1. intermetallic Pt₂NiAg in P4/mmm: GGA-PBEsol compression modulus 215 GPa
2. intermetallic TaNb₂Mo₁₃ in P4/mmm: MACE-MPA-0 (machine-learned potential) compression modulus 303 GPa